{"formula": "monoclinic HfO2", "case": "vacant oxygen site next to hafnium-site calcium, charge +1, spin 1/2, on the O site with 3 Hf at a mean 2.08 Å, about C1 symmetry", "xc": "PBEsol on HSE06 geometries", "remark": "this charge is never the stable one", "net spin on all the Ca atoms [electrons]": 0.00, "net spin on all the Hf atoms [electrons]": -0.03, "net spin on all the O atoms [electrons]": 1.03}
{"formula": "bixbyite Y2O3", "case": "yttrium-site calcium, charge 0, spin 1/2, on the Y site with 6 O at a mean 2.28 Å, about C1 symmetry", "xc": "DD-PBE0 on HSE06 geometries", "remark": "a lower, rearranged state exists", "net spin on all the Ca atoms [electrons]": 0.00, "net spin on all the O atoms [electrons]": 1.02, "net spin on all the Y atoms [electrons]": -0.02}